Simulation summary

compound, case, method, remark, result
w-GaN:Gd with Gd at 8.33% of cation sites, "(0001) film, equibiaxial strain +1%, one SQS realization (Ga44Gd4N48), single polarization domain", r²SCAN+rVV10, not checked against measurements, "piezoelectric constant e33 1.20 C/m²; piezoelectric constant e31 -0.41 C/m²; piezoelectric constant e15 -0.26 C/m²; piezoelectric constant e31,f of a clamped film -0.80 C/m²"
second transition state in the aqueous cleavage of the Si-O bond of SiH3-OH by HF2⁻, "3 further explicit waters, etchant at 1 mol/L, associative path; at this point: 2 H transfers", ωB97M-V/SMD//B3LYP-D4, -, Si-O Wiberg bond order (bond to the leaving group) 0.46; intrinsic atomic orbital charge on the central Si 1.05 e; intrinsic atomic orbital charge on the leaving O -0.84 e
CH3CHC(CH)CHCHCH adsorbed on Si-terminated CoSi2(111), -, rev-vdW-DF2, this method missed its lab check, formation energy (against CH4(g) and H2(g)) 6.75 eV
adsorbed Rh6 cluster on otherwise adsorbate-free wurtzite ZnO(10-10), lowest in energy among the flat-lying isomers, r²SCAN+rVV10, the program warned about an electronic state; the flat form isn't level, shortest Rh-Rh distance within the cluster 2.31 Å; shortest distance to a surface O atom 1.96 Å; net Bader charge on the cluster 0.38 e; net Hirshfeld spin moment on the cluster 4.2 μB; adhesion energy against the free cluster frozen in this shape (positive if bound) 7.65 eV
"trifluoroacetylacetone (enol) adsorbed on fluorinated monoclinic HfO2(-111), with 18.3 F per nm²", "adsorbed as the whole molecule, 0.76 per square nanometre", r²SCAN+rVV10, "the surface is metastable, as it has a lower form; a bond of the surface opens", "shortest bond from adsorbate O to surface Hf 2.08 Å; shortest hydrogen bond (O-H···F, from the adsorbate's H to the acceptor) 1.73 Å; largest change in O-H bond length on adsorption -0.043 Å; largest change in C-C bond length on adsorption -0.014 Å; largest change in C-O bond length on adsorption 0.011 Å"
Al(iPr-amd)(C2H5) adsorbed on Al/Co-terminated CoAl(110), "iPr-amd: N,N'-diisopropylacetamidinate", r²SCAN+rVV10//rev-vdW-DF2, the same calculation in rev-vdW-DF2 missed its lab check; the slab's lower magnetic state isn't used, "formation energy (against Al(s), CH4(g), NH3(g) and H2(g)) 5.91 eV"
gas-phase reaction BiCl2(SMe) → BiCl2 + SMe, -, r²SCAN-D4//PBE0-D3(BJ), not checked against measurements, bond dissociation enthalpy at 298 K 211.8 kJ/mol
a-SiO2 slab with 4.1 surface OH per nm², "reaction O-H* + MoCl5 → O-MoCl4* + HCl at a full inhibitor layer of tris(dimethylamino)(methyl)silane (bound by SiMe(NMe2)3 + H* → SiC5H15N2* + C2H7N; 1.4 per nm²), less one molecule per cell,, A = 1.45 nm², P = 10 Pa", transition-state theory on r²SCAN+rVV10, not checked against measurements; one patch of a glass that a learned potential made; the slab has a lower form; with estimated vibrations, log10 of the rate constant of desorption of the gaseous product in s⁻¹ (400 °C) 12.5; log10 of the reaction probability per collision (400 °C) -1.7